Computed values

At the r2SCAN+U level, CuMoO3F2 in P21/m shows a 3d orbital population per Cu atom (occupied states) of 9.1, a centre of gravity of the occupied Cu 3d states with respect to the top of the valence band of -2.83 eV, a 4d orbital population per Mo atom (occupied states) of 3.2, a centre of gravity of the occupied Mo 4d states with respect to the top of the valence band of -4.01 eV, a 2p orbital population per O atom (occupied states) of 4.7 and a centre of gravity of the occupied O 2p states with respect to the top of the valence band of -2.30 eV.